Simulation summary

| formula | system | theory | remark | electron barrier shift (positive for an increase in effective work function) [eV] |
|---|---|---|---|---|
| Al_Ti in an amorphous-HfO2 stack between TiN(111) electrodes carrying 5.2×10¹⁴ additional O per cm² | in the electrode's outer plane at interface 1, at a site bonded to 3 N + 3 O, 8.6×10¹³ per cm² | DFT (PBEsol) | one site in one model; the oxide holds a little charge at the Fermi level; only its sign was checked against measurements | -0.02 |